With GGA-PBEsol, we obtain for N-site S (next to 2 Fe) in monoclinic Ca2 Fe1 N2 [C2/m] (sublattice concentration 1/12) (remark: not the ground state) a density of states within about 0.4 eV of the Fermi energy of 0.386 states/eV per atom, a spin polarisation near the Fermi level of 1.10 %, a total spin magnetic moment of the cell of 10.82 μB and a maximum site-projected spin moment of 1.442 μB.
With PET-MAD-S 1.6 (machine-learned potential), we obtain for tetragonal Ag1 N1 Ti2 Zr1 [P4/mmm] an E_form of -0.83 eV per atom.
Calculations on a neutral Ga-on-As antisite (site 1 of 6) in rhombohedral As6 Ga1 In6 P1 [R3m] (42-atom supercell, referenced to the pure elements) with r2SCAN+D3(BJ) (remark: doubtful: it includes the strain energy of another functional's geometry) yield a defect formation energy of 2.14 eV.
Calculations on a neutral O interstitial in TiMo2NbS8 [Imm2] (24-atom cell) with HSE06+D3(BJ) yield a density of states within about 0.4 eV of the Fermi energy of 0.066 states/eV per atom, a spin polarisation near the Fermi level of -19.35 %, a total spin magnetic moment of the cell of 1.998 μB and a maximum site-projected spin moment of 0.462 μB.
With MACE-MPA-0 (machine-learned potential), we obtain for monoclinic O6 Si1 Ti2 [Cc] an E_form of -3.09 eV per atom.
With GGA-PBEsol, we obtain for Ge-site Pb in hexagonal B1 Ge3 V5 [P63/mcm] (Pb doping level: 8.33%) a density of states within about 0.4 eV of the Fermi energy of 0.760 states/eV per atom.
With N12, we obtain for Zn-site Cu in rhombohedral Ba1 In1 Ir1 Zn1 [R3m] (sublattice concentration 1/8) a density of states within about 0.4 eV of the Fermi energy of 0.589 states/eV per atom.
Calculations on the (100) surface of tetragonal As1 Ba1 Cu1 [I41md] (8.8 Å thick film) with GGA-PBEsol yield an electron work function of 2.74 eV.
Calculations on the (110) surface of Mg2ZnS2Se [Cmc21] (18.0 Å film) with SCAN+rVV10 yield a conduction band minimum below the vacuum level of 3.29 eV.
Calculations on orthorhombic Bi2 K4 Zn1 [C2221] with r²SCAN yield a computed widest band gap in the vicinity of the Fermi level of 0.879 eV and a computed energy gap between occupied and unoccupied states of 0.879 eV.
With HSE, we obtain for the (001) surface of cubic N2 Sn1 [Pa-3] (5.1 Å thick film) a computed bandgap of 1.15 eV.
Calculations on the (10-10) surface of rhombohedral Al2 Co3 Mo3 [R32] (10.0 Å thick film) with SOGGA yield an electron work function of 4.56 eV.